Calculated properties

At the r2SCAN+rVV10 level, the reaction C5H13O2Si* + H2O → C5H14O3Si + H* at a full inhibitor layer of trimethoxy(propyl)silane (bound by Si(nPr)(OMe)3 → SiC5H13O2* + CH3O*; 1.7 per nm²) on bare TiN(100) (1.78 nm² cell) (remark: other bonds change too) shows an interatomic distance across the newly formed H–N bond in the relaxed product of 1.03 Å.
According to rev-vdW-DF2//r2SCAN+rVV10, the reaction O-H* + HfCl4 → O-HfCl3* + HCl at a full inhibitor layer of 1,2-ethanedithiol (bound by ethanedithiol + OH* → C2H5S2* + H2O; 3.3 per nm²) on a-HfO2 slab with 6.7 surface OH per nm² (1.19 nm² cell) (remark: not checked against measurements; an unconfirmed saddle; one patch of a glass that a learned potential made) has an apparent barrier (transition state vs. separated reactants) of 0.26 eV, an activation barrier relative to the adsorbed state of 1.26 eV and a shift of the transition-state energy by the inhibitor, inhibited less uninhibited surface, each at its best site of 1.57 eV.
According to r2SCAN+rVV10, the reaction O-[C3H9Si]* + Cu(hfac)2 → O-Cu(hfac)* + [C3H9Si]hfac (Cu(hfac)2 = bis(hexafluoroacetylacetonato)copper) at a full inhibitor layer of (dimethylamino)trimethylsilane (bound by SiMe3(NMe2) + H* → SiC3H9* + C2H7N; 2.8 per nm²) on a-SiO2 slab with 4.1 surface OH per nm² (1.45 nm² cell) (remark: one patch of a glass that a learned potential made; the slab has a lower form) has an atoms-in-molecules (AIM) charge of the reacting Si atom at the transition state of 2.92 e and an atoms-in-molecules (AIM) charge of the reacting Cu atom at the transition state of 1.27 e.
At the rev-vdW-DF2//r2SCAN+rVV10 level, a full inhibitor layer of benzenethiol (bound by PhSH → C6H5S* + ½ H2) on clean Ru(0001) (1.57 nm² cell, 1.9 molecules per nm²) (remark: r2SCAN+rVV10 missed its lab check on layers' densities and losses) shows an average energy change of the reaction per molecule of -3.95 eV.
At the transition-state theory on r2SCAN+rVV10 level, H2 adsorbed on a full inhibitor layer of HCOOH (bound by HCOOH → CHO2* + ½ H2; 7.4 per nm²) on clean W(110) (1.48 nm² cell, gas at 10 Pa) (remark: this method missed its lab check on layers' densities and losses) shows a log10 of the equilibrium fractional coverage by the intact molecule at 250 °C, ignoring reactions of -8.0.
According to optB88-vdW//r2SCAN+rVV10, the reaction Mo(PhEt)2 → Mo(PhEt)* + PhEt (Mo(PhEt)2 = bis(ethylbenzene)molybdenum) on bare amorphous Al2O3 surface (1.11 nm² cell) (remark: r2SCAN+rVV10 missed its lab check on barriers; a lower path may exist; from a constrained structure, not a true saddle; one patch of a glass that a learned potential made) has an apparent barrier (transition state vs. separated reactants) of -0.74 eV.
At the r2SCAN+rVV10 level, the reaction CoCp2 → Co(C5H5)* + C5H5* (CoCp2 = bis(cyclopentadienyl)cobalt) on clean Mo(110) (1.12 nm² cell) (remark: this method missed its lab check on barriers; crowded by its periodic images; from a constrained structure, not a true saddle; the adsorbed molecule has a nearly broken bond) shows an activation barrier relative to the adsorbed state of 1.56 eV.
At the r2SCAN+rVV10 level, the reaction Ru(dmpd)2 → C14H21Ru* + H* (by C-H scission; Ru(dmpd)2 = bis(2,4-dimethylpentadienyl)ruthenium) at a full inhibitor layer of butanethiol (bound by BuSH → C4H9S* + ½ H2; 6.1 per nm²), less one molecule per cell, on clean Cu(111) (1.48 nm² cell) (remark: a surface atom is drawn up, over an unknown barrier; an unconfirmed saddle) shows a C–H distance between the reacting atoms in the transition state of 1.66 Å, a H–Cu distance between the reacting atoms in the transition state of 1.52 Å and a C–Cu distance between the reacting atoms in the transition state of 2.20 Å.
According to transition-state theory on optB88-vdW//r2SCAN+rVV10, the reaction Ru(PhEt)(Et-chd) → Ru(PhEt)* + Et-chd (Ru(PhEt)(Et-chd) = (1-ethyl-1,4-cyclohexadiene)(ethylbenzene)ruthenium) on amorphous Si3N4 functionalized with fluorine at 4.3 atoms/nm² and NH at 4.3 groups/nm² (1.16 nm² cell, gas at 10 Pa) (remark: r2SCAN+rVV10 missed its lab check on sticking probabilities; a higher saddle may lie on the way; a lower path may exist; an approximate top, which may be no true saddle; crowded by its periodic images; its edge-sharing tetrahedra may be unusually reactive; one patch of a glass that a learned potential made; the slab has a lower form) has an Arrhenius activation energy referenced to the adsorbed state at 250 °C of 1.96 eV and a log10 of the surface reaction rate constant relative to the adsorbed state, k in s⁻¹, T = 250 °C of -5.1.